Computed values

rhombohedral Mg2NiCu3 (R-3m) by WC -> N(E) within ~0.2 eV of E_F 0.354 states/eV per atom
tetragonal ordered Si0.5Ge0.5 (P-4m2), +2% [100] uniaxial strain by r2SCAN -> unit-cell parameter c 11.00 angstrom, calculated density 3.871 g/cm^3, mean distance to the closest neighbouring atom 2.398 angstrom, minimum distance from Ge to its nearest neighbors 2.402 angstrom, longest Ge–neighbour distance in the first coordination sphere 2.453 angstrom, avg. transverse strain ε_T -0.362 %
orthorhombic Ga3AlSbAs3 (Pmm2) by GFN1-xTB (tight binding) -> V/N 24.5 A^3/atom
Al2O3 (Cmc21), +1% biaxial strain in the (001) plane by r2SCAN -> total energy per atom referenced to zero strain 1.857 meV/atom, half-trace of the in-plane stress tensor (compression negative) 2.515 GPa
wurtzite zinc sulphide (P6_3mc), -0.8% [11-20] uniaxial strain by HSE06 -> calculated band gap E_g 3.28 eV [experiment: unstrained ZnS (2H, P63mc): band gap 3.89 eV]
rhombohedral PtAgCu3 (R3m) by HSE03 -> V/N 13.9 A^3/atom
Mg2TaPt3 (P4/mmm) by r2SCAN -> cell length a 2.895 angstrom, unit-cell parameter c 11.24 angstrom, calculated density 14.35 g/cm^3, mean distance to the closest neighbouring atom 2.762 angstrom
trigonal InSiTe3 (P-31m), -0.8% [1-100] uniaxial strain by HSE06+D3 -> avg. transverse strain ε_T 0.167 %